Computed values

Calculations on the reaction CH3* + H* → CH4(g) (recombinative desorption) at two bonded surface atoms (Ga-CH3 and N-H) on otherwise clean GaAs(110) (1.35 nm² cell) with r2SCAN+rVV10 yield a d(C–H) at the TS (bond formed) of 1.41 angstrom, a TS bond length of the Ga–C bond that is cleaved of 2.21 angstrom, a TS bond length of the N–H bond that is cleaved of 1.37 angstrom and a minimum possible magnitude of the imaginary frequency at the saddle point of 1558 1/cm.
Calculations on the reaction CH3* + H* → CH4(g) (recombinative desorption) at two bonded surface atoms (Al-CH3 and As-H) on otherwise bare GaAs(110) (slab model with a 1.35 nm² lateral cell) with r2SCAN+rVV10 yield a d(C–H) at the TS (bond formed) of 1.61 angstrom, a TS bond length of the Al–C bond that is cleaved of 2.07 angstrom, a TS bond length of the As–H bond that is cleaved of 1.79 angstrom and a minimum possible magnitude of the imaginary frequency at the saddle point of 986 1/cm.